Computed values

| compound | case | method | remark | result |
|---|---|---|---|---|
| interstitial H in amorphous In-Ga oxide (In:Ga = 1:2) | mean over 6 sites with 2 Ga around the hydroxyl's O | hybrid DFT (HSE06) | a learned potential made the glass; not checked against measurements | lowest single-hop barrier (charge +1, the proton moves to another O) 0.68 eV |
| hydroxylated wurtzite ZnO(0001) (5.6 bridging OH/nm²) | surface Zn atom (bonded to 4 O; 1.3 Å below the adsorbate-free surface's top heavy atom; one of 2 alike) beside intact adsorbed EtOH, adsorbed at an areal density of 0.92/nm² | r2SCAN ΔSCF on r2SCAN+rVV10 geometries | the slab has an unscreened polarization field; the slab's own field lowers the top's lines by roughly 0.2 eV against the substrate's; at best metastable, as a reacted form is lower; a bond of the surface opens | core-level Zn 2p3/2 binding-energy shift (relative to the substrate's own line) 0.48 eV; initial-state part of the Zn 2p3/2 shift (relative to the substrate's own line) 0.30 eV |
| interstitial H in a non-crystalline In-Ga-Zn mixed oxide (In:Ga:Zn = 2:3:1 by moles of metal) | N = 174 atoms, sample 7 | HISS | a learned potential made the glass; not checked against measurements | transition level below conduction band (+1/-1, between each charge's most stable site, counting only the hydride at -1) -0.41 eV; transition level below conduction band (+1/-1, between each charge's most stable site) -0.41 eV |
| thermal atomic layer deposition of NiSi from Ni(CH₂CHCH₂)₂ followed by Si₂H₆ on the mixed Ni/Si-terminated NiSi(111) surface | doses: 10 Pa for 2 s then 100 Pa for 10 s, with 5 s purges | a mean-field microkinetic model on RPBE//rev-vdW-DF2 (worse than guessing on published processes) | this model missed its lab check; growth from the precursor alone may be false; the model has no sink for the precursor's carbon, so any that stays limits growth; unlimited, CVD-like growth from an endless supply of gas, with solid C favoured; the precursor alone deposits more if its residues can form a compound | net Ni growth per cycle (400 °C) 1.7 atoms/nm²; net Si growth per cycle (400 °C) 1.6 atoms/nm² |